Calculated properties

thermal ALD of NiAl on Al/Ni-terminated NiAl(110) from Ni(iPr-amd)2, then Al(CH3CH(CH2)CH3)3, doses: 10 Pa for 2 s then 100 Pa for 10 s, with 5 s purges, iPr-amd: N,N'-diisopropylacetamidinate by a mean-field microkinetic model on r2SCAN+rVV10//rev-vdW-DF2 (worse than guessing on published processes) (remark: this model missed its lab check; the precursor already loosens a ligand as it lands; the model has no sink for the precursor's carbon, so any that stays limits growth; no growth of NiAl, with solid AlN favoured; that may be false, as this functional puts deposition too far uphill) => net growth per cycle of aluminum at a deposition temperature of 200 °C 0.00 atoms/nm², net growth per cycle of nickel at a deposition temperature of 200 °C 0.00 atoms/nm²
thermal ALD of Ni2Al3 on Al-terminated Ni2Al3(10-11) from Ni(iPr-dad)2, then Al(C2H5)3, doses: 10 Pa for 2 s then 100 Pa for 10 s, with 5 s purges, iPr-dad: 1,4-diisopropyl-1,4-diazabutadiene by a mean-field microkinetic model on rev-vdW-DF2 (worse than guessing on published processes) (remark: this model missed its lab check; the precursor already loosens a ligand as it lands; the model has no sink for the precursor's carbon, so any that stays limits growth; no growth of Ni2Al3, with solid AlN favoured; that may be false, as this functional puts deposition too far uphill) => net growth per cycle of aluminum at a deposition temperature of 100 °C 0.0082 atoms/nm², net growth per cycle of nickel at a deposition temperature of 100 °C 0.00 atoms/nm²